Formula	Space group	Functional	Remark	Bulk modulus [GPa]
Ca₂AuN	R3̄m	DFT-PBEsol	-	62
BaPdSn	P6₃/mmc	MACE-MPA-0 (machine-learned potential)	-	37
LaPtAs	I4₁md	SevenNet-0 (machine-learned potential)	-	107
Na3HCl2	P-3m1	DFT-PBEsol	-	24
SrCa₂LaNi	P4/mmm	DFT-PBEsol	-	29
Rb2PdF3Cl	Amm2	PET-MAD-S 1.6 (machine-learned potential)	-	21
Cd₂SiGeN₄	I4̄	DFT-PBEsol	-	174
MgSbAs	I2₁2₁2₁	DFT-PBEsol	-	33
Sr2GaAl	R3m	optB88-vdW	-	26
Cs₂CdZrO₄	I4̄	DFT (LDA)	-	49
CaNi2LiZn2	P-3m1	HSE03	-	58
MoCo₆Ga	P4/mmm	SevenNet-l3i5 (machine-learned potential)	-	186
Co4NbV3	I4/mmm	DFT-PBEsol	-	239
RbAuS2	P4/mbm	DFT-PBEsol	-	26
AlPSiS	P3m1	rev-vdW-DF2	-	37
Li₂MnSnSe₄	I4̄	DFT-PBEsol	-	33
ZrIrNiSi₂	I4̄m2	HISS	-	223
Sr₂Co₃O₅	Immm	PET-OMat-S (machine-learned potential)	doubtful: the cell is unstable against strain in DFT	108
ScCo₂ZnGe₂	P3̄m1	DFT-PBEsol	-	133
Cd₂Zn₂STe₃	Pmm2	Stillinger-Weber (force field)	-	52
Ta₃NbV₂C₆	P3m1	DFT-PBEsol	-	328
VWRuC	P-6m2	DFT-PBEsol	-	301
TiNiSi	P4/nmm	DFT-PBEsol	-	177
RhNiAl₂	Cmmm	DFT-r2SCAN	-	193
TiW6	R-3m	DFT-HSE06	-	293
Nb₂CSi	Pmm2	DFT-PBEsol	-	192
LaY₂Cu	P4/mmm	SevenNet-0 (machine-learned potential)	-	47
Fe₂SiGe	P4/mmm	DFT-HSE06	-	258
YInO₃	R3c	DFT (LDA)	-	162
MgLaNi₂P₂	P3̄m1	SevenNet-l3i5 (machine-learned potential)	-	129
K₃ScNb₂O₈	P3̄m1	MACE-MPA-0 (machine-learned potential)	-	40
Pb₂CaBiBr₂Cl	P4/mmm	DFT (LDA)	-	37